DFT results

r²SCAN predicts that Bi at the Σ5 (001) twist grain boundary in bcc Mo (substituting for Mo 1.7 Å from the boundary plane, one solute atom per 0.99 nm²) (remark: this method missed its lab check) has an impurity segregation energy with respect to the substitutional position in bulk Mo (negative = attractive) of -1.15 eV.